Calculated properties

compound	space group	case	method	remark	result
AlN (aluminium nitride)	-	Au replacing Al (AuAl), charge 0, spin 1, about C1 symmetry, nucleus: N with 3 Al at 1.87 to 1.88 Å and 1 Au at 2.17 Å, 2.17 Å from the atom with the most spin	HSE	-	¹⁴N isotropic hyperfine coupling constant 11.6 MHz; ¹⁴N anisotropic hyperfine constant b (A∥ = a + 2b) 8.85 MHz; ¹⁴N quadrupole coupling constant e²qQ/h 3.86 MHz; EFG asymmetry parameter η 0.08; net spin within the atom's Voronoi cell 0.369 electrons; integrated s spin density inside the atomic PAW sphere 0.013 electrons
(10-10) facet of wurtzite-structure ZnO, bare before replacement of O by 2 Cl at 0.7 nm⁻²	-	recoil ejection of ZnCl from the surface, E_kick = 7.225 eV away from the surface along its normal, on ZnCl as a whole incl. bridging ligands, single run, 2 Zn-O, 1 Zn-Cl and 1 Cl-Zn anchoring bonds, Zn 1.71 Å below the topmost atom, 1.34 nm² cell, 0 K, fragment tracked as kicked atoms with attached ligands, dissociated ones removed	r²SCAN molecular dynamics	may be off, as the trajectory didn't conserve energy well	retarding force on the leaving fragment at 15.16 fs 2.96 eV/Å; retarding force on the leaving fragment at 31.61 fs 3.16 eV/Å; retarding force on the leaving fragment at 49.61 fs 2.75 eV/Å; retarding force on the leaving fragment at 70.61 fs 2.44 eV/Å; retarding force on the leaving fragment at 103.6 fs 1.99 eV/Å; retarding force on the leaving fragment at 157.6 fs -2.09 eV/Å
low-cristobalite SiO2(101) (single-silanol coverage: 4.9 nm⁻²)	-	band of the O-H stretch of weakly hydrogen-bonded OH bonded to Si (2 modes per cell) at the reacting site before the step O-HfCl3* + HCOOH → O-HfCl2(O2CH)* + HCl (earlier: HfCl4 binds at O-H and loses Cl as HCl), A_cell = 1.6 nm²	r²SCAN+rVV10	such values missed their lab check in r2SCAN+rVV10	lowest harmonic frequency in the band 3776 cm^-1; ω_harm (highest mode of the band) 3783 cm^-1
isolated W adatom on Cu(100) whose top layer contains Pt at a fraction of 1/4	-	-	r²SCAN+rVV10	a lower site may have been missed; functionals disagree on its spin; the added element's arrangement is assumed	shortest distance to an Cu atom at the transition state of the lowest-barrier hop 2.33 angstrom; adatom height at the transition state of the easiest hop, relative to the clean surface's outermost atom 1.44 angstrom; Bader charge at the transition state of the lowest-barrier hop 0.66 e; magnitude of the adatom's Hirshfeld spin moment at the transition state of the lowest-barrier hop 2.38 Bohr magnetons
interstitial C atom close to the interface between SiO2 and 4H-SiC(11-20)	-	in a-SiO2, 0.7 Å from interface 2, nearest neighbours 1 C + 1 O (q = +2) and 1 O + 2 Si (q = -2)	HISS	one site in one model; includes a wider rearrangement of the stack; the same calculation in HSE06 missed its lab check	defect level (+2/0) above EV of 4H-SiC 1.28 eV; defect level (0/-1) above EV of 4H-SiC 3.41 eV
diamond (carbon)	-	substitutional Pd dopant (PdC), charge -2, spin 1, about C3v symmetry, nucleus: C with 4 C at 1.52 to 1.55 Å, 3.93 Å from the atom with the most spin, mean of 6 alike	r²SCAN on HSE06 geometries	in a test radical the isotropic part was over 25% off the all-electron value	isotropic HFCC for ¹³C 22.8 MHz; axial component b of the carbon-13 hyperfine tensor (A∥ = a + 2b) 1.58 MHz
amorphous Ga-Zn oxide (Ga:Zn = 1:2)	-	O atom (bonded to 3 Zn at 1.90 to 1.91 Å), defect-free, quenched sample 3	HSE06 on r²SCAN geometries	such values missed their lab check; a learned potential made the glass	¹⁷O C_Q 4.29 MHz
surface reaction PO(ads) → O(ads) + P(ads) on Pt(111)	-	-	optB88-vdW//rev-vdW-DF2	the same calculation in rev-vdW-DF2 missed its lab check	transition-state energy relative to the adsorbed reactant 2.18 eV
amorphous gallium zinc oxide with an atomic Ga:Zn ratio of 2:1	-	Ga atom (with a share of the trapped electrons; neighbours O at 1.85, 1.94 and 1.99 Å; nearest metal Ga at 2.38 Å; 2.45 Å from the defect) at interstitial H (charge -1; as a hydroxyl; nearest metals Ga at 2.4 Å, Zn at 2.5 Å, Ga at 2.7 Å, Zn at 2.8 Å and Ga at 2.9 Å)	r²SCAN ΔSCF	not checked against measurements; a learned potential made the glass; metals trap two of the electrons; includes a lasting rearrangement of the glass; without the cell's charged background, about 0.2 eV higher per unit of positive charge	Ga 2p BE shift vs. mean Ga BE of the defect-free film -0.34 eV
cyclo-C(CH2CH3)CH2CH2CH2CH2 adsorption structure on Rh(100)	-	-	r²SCAN+rVV10//rev-vdW-DF2	the same calculation in rev-vdW-DF2 missed its lab check	formation energy relative to CH4(g) and H2(g) 4.70 eV
β-Si3N4(0001) with 6.0 NH2 and 6.0 NH per nm²	-	band of the C-C stretch of CH bonded to two C and Ru (mixed with the bend of CH bonded to two C and Ru; the higher in wavenumber of 2 such; 2 modes per cell) at the reacting site after the step N-H* + RuCp2 → N-Ru(C5H5)* + CpH, 1.5 nm² cell	GGA-PBEsol	not checked against measurements; the product may have lower forms; rough, from few k-points	infrared intensity per cell, sum of the two in-plane polarizations 0.8 km/mol
thermal ALD of ScSi on Sc/Si-terminated ScSi(010) (axes c < a < b) from Sc(Me-amd)Cp2, then SiHCl3, then H2	-	doses: 10 Pa for 2 s then 100 Pa for 10 s then 100 Pa for 10 s, with 5 s purges, Me-amd: N,N'-dimethylacetamidinate	a mean-field microkinetic model on rev-vdW-DF2 (worse than guessing on published processes)	this model missed its lab check; the model has no silicide that is richer in Si; the precursor already loosens a ligand as it lands; the model has no sink for the precursor's carbon, so any that stays limits growth; some by-products' volatility is assumed; saturation is unsure, as dense layers rebuild the surface; no growth of ScSi, with solid C favoured; that may be false, as this functional puts deposition too far uphill	net Sc growth per cycle at 300 °C 0.00 atoms/nm²; net Sc growth per cycle at 400 °C 0.069 atoms/nm²
polar orthorhombic (Pca21) ZrO2 with Y on 6.25% of the cation sites and W on 3.12% of the cation sites	-	stress-free, one quasi-random Zr29Y2WO64 cell, uniform polarization reversal through the tetragonal structure	r²SCAN+rVV10	this method missed its lab check; real films switch at far lower fields	theoretical intrinsic coercivity from the steepest slope of the polarization-reversal path, forward 8.6 MV/cm; intrinsic coercive field for backward switching, from the steepest slope of the energy path 8.5 MV/cm
GaAs (gallium monoarsenide)	-	Be–S defect pair (BeGa–SAs), charge 0, C3v symmetry, local vibrational mode: the highest of 2, 2-fold degenerate	r²SCAN	-	mode kinetic energy fraction on the defect Be 0.93
GaN (gallium mononitride)	-	B–Ca defect pair (BGa–CaGa), total magnetization (μB): 1 for q = 0, 0 for q = -1	DD-r²SCAN + one-dimensional multiphonon theory with HSE06 coupling	such values missed their lab check badly, and real capture can be far faster	direct non-radiative multiphonon capture cross-section for electrons at 300 K, defect initially in charge state 0 2.1e-23 cm²
Ru(0001) slab with an ordered (2×2) overlayer of O adatoms in threefold hcp positions (¼ monolayer)	-	C atom (in a molecule with no bond to the surface; bonded to 3 H and Si; C-Si 1.86 Å; one of 2 alike) of intact adsorbed SiMe3(OEt), θ = 0.99 nm⁻²	r²SCAN ΔSCF on r²SCAN+rVV10 geometries	not checked against measurements; the hole is probably overscreened in this small cell	core-level C 1s binding-energy shift (relative to C bonded to 3 H and Si in gaseous SiMe3(OEt), after adding the adsorbate-free surface's work function) -0.14 eV; final-state (screening) part of the C 1s shift (relative to C bonded to 3 H and Si in gaseous SiMe3(OEt), after adding the adsorbate-free surface's work function) -1.28 eV
stepped Ag(100) surface with a single Zn adatom at a close-packed step	-	-	r²SCAN+rVV10	this method missed its lab check on barriers; a lower route may have been missed	E_hop for descent over the step (from the upper edge) 0.465 eV
single O2 molecule on free-standing monolayer hexagonal BN with a ten-atom hole made of two fused rings, each of the 8 atoms at its rim capped by one H	-	inequivalent top and bottom sides of the relaxed defect, top assigned to one of them by convention	transition-state theory on rev-vdW-DF2 on r²SCAN+rVV10 geometries	not checked against measurements; the molecule can also react with the sheet; rough, by a factor of ten or more; no tunnelling	log10 of the crossing frequency in s⁻¹ through a single pore from the gas at 1 bar, 25 °C 5.3; log10 of the crossing frequency in s⁻¹ through a single pore from the gas at 1 bar, 400 °C 6.2
shorted metal-ferroelectric-metal structure of Pca2_1 Hf0.5Zr0.5O2(001) with Hf-terminated HfN(111) as top and bottom electrodes	-	8 cation planes thick, ordered alloy, rock-salt HfN strained to fit the film, abrupt single-domain model, polarization counted from cubic fluorite, polarized from bottom to top, with one O moved from the film's outermost layer into the electrode at the top interface, one per 79 Å², neutral cell, planes counted from the interface that the polarization points away from	r²SCAN+rVV10	not checked against measurements; the electrode is strained by up to 5.3%; the film became distorted at an interface	DOS at the Fermi level in cation layer 7 0.080 per eV per cation; DOS at the Fermi level in cation layer 8 0.31 per eV per cation
NbSi2 (niobium disilicide)	P6_222	O in an interstitial position (O_i), lowest-energy site, O coordinated by 2 Si, relative to gas-phase O2	PBEsol on rescaled r²SCAN geometries	not checked against measurements	energy of solution ΔE_sol (ZPE not included) -0.36 eV; solution energy including r2SCAN zero-point energy -0.32 eV
Sb in place of one Ti atom 1.3 Å below the Si-terminated C49-TiSi2(021) surface	-	axes a < c < b, Sb relaxes off the site	r²SCAN+rVV10 on rescaled rev-vdW-DF2 geometries	the same calculation in rev-vdW-DF2 missed its lab check on pure metals; the real surface would probably be partly covered by its own adatoms	energy change on replacing one titanium atom with antimony drawn from gaseous SbH3 less 3/2 H2, the removed atom going to solid titanium 1.07 eV
bare (110)-oriented tungsten surface	-	C atom (in C8H24N4Ta; bonded to 3 H and N; one of 8 alike) of the adsorbed product of the step Ta(NMe2)5 → Ta(NMe2)4* + NMe2*, θ = 0.88 nm⁻²	PBEsol ΔSCF on r²SCAN+rVV10 geometries	not checked against measurements; the product may have lower forms	C 1s BE shift (adsorbate-free surface WF added, ref. C bonded to 3 H and N in PDMAT gas) -0.07 eV
YCoSi2	Cmcm	-	RPBE + Boltzmann transport	the same calculation in r2SCAN missed its lab check	phonon-limited electrical resistivity along a at 295 K 22.6 μΩ cm; electron-phonon resistivity at 295 K along [010] 77.4 μΩ cm; c-axis phonon-limited resistivity at 295 K 17.0 μΩ cm; direction-averaged phonon-limited resistivity at 295 K 25.9 μΩ cm
monoclinic HfO2 (-111) slab, initially bare and then modified by exchanging O for 2 Cl (0.8 per nm²)	-	recoil ejection of HfCl2 from the surface, 17.1 eV recoil along the outward surface normal applied to HfCl2 as a unit, bridging ligands included, 5 Hf-O and 3 Cl-Hf surface bonds, Hf 1.77 Å beneath the topmost atom, 1.31 nm² supercell, T = 0 K, single MD trajectory, fragment taken as the kicked atoms with any ligands carried along, less any that detached	r²SCAN molecular dynamics	may be off, as the trajectory didn't conserve energy well	retarding force on the leaving fragment at 15.32 fs 6.60 eV/Å; retarding force on the leaving fragment at 31.73 fs 6.70 eV/Å; retarding force on the leaving fragment at 49.63 fs 4.78 eV/Å; retarding force on the leaving fragment at 70.63 fs 3.75 eV/Å; retarding force on the leaving fragment at 94.74 fs 4.06 eV/Å; retarding force on the leaving fragment at 125.02 fs 5.04 eV/Å